First-principles data

Compound; System; Theory; Remark; Transition level below conduction band (+2/0, between each charge's most stable site) [eV]
oxygen vacancy in low-density amorphous InGaZnO4 (4.75 g/cm³); mean over samples; r²SCAN; "a learned potential made the glass; not checked against measurements; the RPA puts such levels lower in energy"; -0.02